With r²SCAN, we obtain for a gallium-on-silicon substitution (12-fold site) in trigonal Ti10Si7 (space group P-31m, no. 162) (substitution level 1/14) a DOS within ~0.4 eV of EF of 0.710 states/eV per atom.
With GGA-PBEsol, we obtain for Sc3RuGa2Al3 (space group P31m) a DOS within ~0.4 eV of EF of 0.558 states/eV per atom.
Calculations on hexagonal Ti3GaN2 (space group P6_3/mmc, no. 194) with r2SCAN+rVV10 yield a DOS within ~0.4 eV of EF of 0.465 states/eV per atom.
With AM05, we obtain for the neutral phosphorus self-interstitial in trigonal BaYPt2P2 (space group P-3m1, no. 164) (24-site supercell) a DOS within ~0.4 eV of EF of 0.393 states/eV per atom.
Calculations on the neutral gold vacancy (site 2 of 5) in monoclinic TiAu9 (space group C2/m, no. 12) (30-site supercell) with GGA-PBEsol yield a DOS within ~0.4 eV of EF of 0.461 states/eV per atom.
With BEEF-vdW, we obtain for neutral gallium on the nitrogen site in hexagonal Sc4InGaN2 (space group P-6m2, no. 187) (32-site supercell) a DOS within ~0.4 eV of EF of 0.584 states/eV per atom.
Calculations on a cadmium-on-indium substitution (next to 6 Pd) in trigonal Y2PtPd3In2 (space group P3m1, no. 156) (substitution level 1/8) with N12 yield a DOS within ~0.4 eV of EF of 0.546 states/eV per atom.
With HSE, we obtain for a lanthanum-on-strontium substitution in cubic Sr2TiAlO6 (space group Fm-3m, no. 225) (substitution level 1/8) a DOS within ~0.4 eV of EF of 0.308 states/eV per atom.
With HSEsol, we obtain for neutral germanium on the niobium site in tetragonal NbRu3Ge2 (space group P4/mmm, no. 123) (24-site supercell) a DOS within ~0.4 eV of EF of 0.303 states/eV per atom.
Calculations on neutral nickel on the platinum site in tetragonal PtNi5Al6 (space group P4/mmm, no. 123) (48-site supercell) with HLE17 yield a DOS within ~0.4 eV of EF of 0.341 states/eV per atom.
With r²SCAN, we obtain for the neutral strontium self-interstitial in tetragonal Sr2Mg5In3 (space group P-4m2, no. 115) (30-site supercell) a DOS within ~0.4 eV of EF of 0.397 states/eV per atom.
With GGA-PBEsol, we obtain for a neutral O vacancy in BaIrPtO6 (space group P312) (27-atom cell) (remark: doubtful: the moment doesn't fit the electron count, so bands are partly filled on this k-mesh) a DOS within ~0.4 eV of EF of 0.626 states/eV per atom, a spin polarization near the Fermi level of 3.70 %, a total spin moment per cell of 2.897 Bohr magnetons and a highest spin magnetic moment among all atomic sites of 0.659 Bohr magnetons.
With r2SCAN+SOC, we obtain for an arsenic-on-germanium substitution in orthorhombic TiMoSiGe (space group Pmm2, no. 25) (substitution level 1/8) a DOS within ~0.4 eV of EF of 0.587 states/eV per atom.
Calculations on a neutral Mg vacancy (site 3 of 3) in Ca6Mg5Al (space group C2/m) (24-atom cell) with r²SCAN yield a DOS within ~0.4 eV of EF of 0.706 states/eV per atom.
With vdW-DF2, we obtain for the neutral boron interstitial in rhombohedral Hf5TiN6 (space group R32, no. 155) (48-site supercell) a DOS within ~0.4 eV of EF of 0.296 states/eV per atom.
Calculations on orthorhombic VRuCoPt (space group Pmmm, no. 47) with r2SCAN+SOC yield a DOS within ~0.4 eV of EF of 0.735 states/eV per atom.